- WSTe (space group P63mc), sheet, 3 layers: PBE+D3(BJ) (remark: doubtful) E_vac − EF 3.08 eV
- NbTiO4 (space group Cmmm), (010) surface, 13.6 Å film: PBE E_vac − EF 4.40 eV
- LaCd, (110) film, about 11 Å thick, with Zn for the outermost Cd: PBEsol E_vac − EF 3.14 eV
- NaTl, (110) film, about 8 Å thick: LDA E_vac − EF 3.29 eV